DFT results

We ran r2SCAN+D3(BJ) on ZnSbI (space group Cmcm, No. 63) and found that its orientationally averaged effective hole mass (harmonic average) is 0.263 m0.

When Hf$_2$PdAu (space group Fm$\bar{3}$m, No. 225) is calculated with PBEsol, the lowest ω$_{opt}$(Γ) (< 0 if imaginary) is 49.99 1/cm.